With HSE06 on r2SCAN geometries, we obtain for Si3Ge (P-4m2) with Bi on 2.08% of the Si sites (7.5×10²⁰ cm⁻³) (ordered alloy, periodic array of neutral dopants, site beside 2 Si and 2 Ge, at the undoped r2SCAN lattice, site symmetry mm2, no spin-orbit coupling) (remark: not checked against measurements; another form is close in energy, and other methods may prefer it) a doped-to-undoped band velocity ratio at the Fermi surface, corrected for supercell band folding of 1, a Fermi-surface spectral weight of the unfolded band of 88 %, a Bi-projected weight of the band at E$_{F}$ of 7.0 % and a pre-doping band weight on the replaced atom at E$_{F}$ of 1.5 %. Calculations on a Ga atom (bonded to 4 O; 3.79 Å from the defect) at an O vacancy holding one H (charge -1; as H on metal; the missing O was bonded to 3 Ga; nearest metals Ga at 1.8 Å, Ga at 1.9 Å, Ga at 2.4 Å, Ga at 3.3 Å and Ga at 3.6 Å) in Ga$_{2}$O$_{3}$ with an amorphous structure with HSE06 on r2SCAN geometries (remark: such values missed their lab check; a learned potential made the glass; metals trap two of the electrons, and in HSE06 such forms are almost never as stable as charge +1; the sign means little, as η is near 1) yield a gallium-71 quadrupolar coupling C_Q of -19.3 MHz. With r2SCAN+rVV10, we obtain for the etch step *AgCl + *Cl → AgCl2(g) (the Ag is an adatom, and takes Cl from the terrace) on Ag(111) with 0.9 Cl per nm² on its terrace (1.15 nm² cell) (remark: not checked against measurements) a ΔE$_{rxn}$ (to adsorbed products) of 0.00 eV and a reaction energy, final state the adsorbed product in its most stable form found of -0.13 eV. Calculations on gaseous CH (name: methylidyne) with PBE0-D3(BJ)//ωB97X-D3(BJ) (remark: not checked against measurements) yield a vertical ionization energy of 10.99 eV, a VEA of 1.38 eV and a vertical electron detachment energy of the anion of 1.38 eV. With r2SCAN+rVV10//rev-vdW-DF2, we obtain for the reaction Mo(C2H5)I3* → Mo(C2H4)I3* + H* on Mo(110) (remark: the same calculation in rev-vdW-DF2 missed its lab check) a barrier height from the adsorbed reactant to the transition state of 0.69 eV. Calculations on an O atom (bonded to 1 In and 2 Ga; 2.56 Å from the defect) at interstitial H (charge -1; as H on metal; nearest metals In at 1.8 Å, Ga at 1.9 Å, Ga at 2.5 Å, Ga at 2.8 Å and In at 3.8 Å) in amorphous InGaZnO$_{4}$ cooled from the melt at 3 K/ps with r2SCAN (remark: such values missed their lab check; a learned potential made the glass; usually not the lowest form at this charge; includes a lasting rearrangement of the glass) yield a ¹⁷O QCC (C_Q) of 6.12 MHz and a η (EFG) of 0.54. Calculations on the etch step (*O)2SiF2 + H2O(g) → (*O)SiF2(OH) + *OH (H2O breaking the Si-O back bond; once the site has reacted with 1 HF) on amorphous SiO2 with 4.1 OH per nm² (at a site where one Si atom starts bonded to F at 1.57, F at 1.58, O at 1.59, O at 1.61 Å, 1.45 nm² cell) with ωB97M-V//r2SCAN+rVV10 (remark: r2SCAN+rVV10 missed its lab check on barriers; one patch of a glass that a learned potential made; one site of one small amorphous model; the surface is metastable, as it has a lower form) yield an activation energy from the adsorbed state of 1.33 eV, a transition-state energy vs. reactants at infinite separation of 0.65 eV and an E$_{a}$,rev of 0.79 eV. Calculations on a single Ru adatom at a B step (with a triangular microfacet) of Ru(0001), with Ag in every third edge site with PBEsol (remark: the adatom is metastable, as it's lower once it enters or rearranges the surface; functionals disagree on its spin; the added element's arrangement is assumed) yield an energy change for attachment to the step from the lower terrace, relative to the terrace site of -0.670 eV. Calculations on the reaction Hf* + 2 GaCl3(g) → [2 Ga in Hf's place, with 2 Cl adsorbed]* + HfCl4(g) at a top Hf atom (originally bonded to 6 O) on bare monoclinic HfO2(-111) (1.31 nm² cell) with r2SCAN+rVV10 (remark: not checked against measurements) yield a conversion reaction energy of -0.94 eV. With ωB97M-V//ωB97X-D3(BJ), we obtain for the gas-phase dissociation ZnMe(OMe)⁻ → Zn(OMe)⁻ + CH3 (remark: not checked against measurements; the ion is at best metastable) a dissociation energy (T = 0 K) of 1.39 eV. Calculations on an O vacancy with added H near the interface of SiO2 on the polar faces of GaN (0.7 Å into the amorphous SiO2 from interface 1, the Ga face, (0001), of GaN against SiO2) with TASK (remark: one site in one model; the passivant doesn't stay bonded at the defect; the same calculation in HSE06 missed its lab check) yield a (+3/+1) charge transition level above the VBM of GaN of 0.23 eV. Calculations on 1,2,4-triazole adsorbed on bare θ-TaN(0001), ending in Ta (not dissociated, surface concentration 1.12E14 cm-2) with rev-vdW-DF2 (remark: the surface is metastable, as it has a lower form) yield a shortest bond from adsorbate N to surface Ta of 2.15 Å. With B2GP-PLYP-D3(BJ)//ωB97X-D3(BJ), we obtain for the gas-phase dissociative ionization e⁻ + TiMeF2 → TiF2 + CH3⁺ + 2 e⁻ (remark: not checked against measurements) a thermodynamic threshold energy at 0 K of 12.48 eV. Calculations on the decomposition of SiH$_{2}$Cl$_{2}$* to SiH$_{2}$Cl* and Cl* on the Sc/Si-terminated (010) surface of ScSi indexed with c < a < b with harmonic transition-state theory on optB88-vdW//rev-vdW-DF2 (remark: the same calculation in rev-vdW-DF2 missed its lab check on barriers; the program warned about an electronic state; it probably has a faster way to split; no saddle was found on the path) yield a log10 of the reverse rate coefficient in s⁻¹ per surface site at 300 °C, for unit coverages of the reacting species of 5.6. Calculations on acetic acid adsorbed on clean Pt(111) surface (lateral cell area: 1.07 nm²) with r2SCAN+rVV10 (remark: its electronic state is in doubt) yield a supercell dipole moment change due to adsorption, positive when the positive end points to the vacuum of 0.66 e Å, a work-function shift on adsorption of -1.12 eV, a zero-point energy correction to the adsorption energy of -0.01 eV and a molar entropy of adsorption (harmonic) at 250 °C and 1 bar of -157 J/(mol K). Calculations on a Zr-on-Mg substitution (ZrMg) in cubic ordered Mg$_{0.125}$Zn$_{0.875}$Se in F$\bar{4}$3m, #216 (alloy with an ordered atomic arrangement) with HSE06 (remark: less sure for a partly filled d or f shell; the host's gap may be too narrow) yield a double donor level (2+/1+) above E$_{v}$ of 1.43 eV, a double donor level (2+/1+) below E$_{c}$ of 1.07 eV, a donor level (1+/0) above E$_{v}$ of 2.37 eV and a donor level (1+/0) below E$_{c}$ of 0.12 eV.